Calculated properties

According to GGA-PBEsol, In3Pu (P4/mmm) (remark: not the ground state) has a density of 10.18 g/cm³, a mean distance to the nearest neighbour of 3.234 Å, a lattice constant a of 4.574 Å, a lattice constant c of 4.589 Å and a mean distance from the In site to its 12 nearest neighbours of 3.238 Å. In the lab, In3Pu (partially ordered AuCu3 type, Pm-3m) shows a density of 9.9 g/cm³ (X-ray).

According to PBEsol+D3(BJ), AsAuCa (P-62m) (remark: doubtful) has a density of states within about 0.2 eV of the Fermi level of 0.075 states/eV per atom.

At the LDA level, Pt2Zr2O (P4/mmm) shows a bulk modulus of 214 GPa.

At the HSE level, Ag3V (I4/mmm) (remark: not the ground state) shows a net moment of 0.91 μB per atom.